Calculated properties

Zr$_{2}$ReB$_{3}$ (zirconium rhenium boride) (Cmcm) / DFT (r2SCAN) / density: 9.29 g/cm³ / ΔE vs. competing phases: 102 meV atom⁻¹ / cohesive energy of the solid: 7.05 eV atom⁻¹ / DOS(E$_{F}$): 0.18 per eV per atom
Ru2IrO5 (Pmn21) / DFT (r2SCAN) / density: 9.33 g/cm³ / ΔE vs. competing phases: 303 meV atom⁻¹ / cohesive energy of the solid: 5.02 eV atom⁻¹ / DOS(E$_{F}$): 0.54 per eV per atom